Calculated properties

Rb2Li2TeSe in Imma, +2% uniaxial strain along [001] by DFT (LDA) -> E<sub>strain</sub> 0.762 meV/atom, uniaxial stress σ (positive in tension) 0.517 GPa
V<sub>5</sub>RhAl<sub>2</sub> in P-4m2, no. 115 by DFT-PBEsol -> B<sub>0</sub> 190 GPa
MgMoSe<sub>4</sub> in C2/c, no. 15, +1.5% equibiaxial strain in (010) by r²SCAN+rVV10 -> E<sub>strain</sub> 2.627 meV/atom, ⟨σ<sub>∥</sub>⟩ (tension positive) 1.198 GPa
rhombohedral RbK2LaCl6 in No. 146, +1.5% uniaxial strain along [0001] by DFT-r2SCAN -> cell volume per atom 36.3 Å³/atom